With DFT (r2SCAN), we obtain for a (110) slab of Zr3ZnIn2 intermetallic (space group P4/mmm, No. 123) (8.7 Å thick film) an electron work function of 3.92 eV.
With r2SCAN+rVV10, we obtain for a phosphorus-on-oxygen substitution in a sheet of HPbOI (x_P = 25%) (remark: doubtful) an electron work function of 4.80 eV.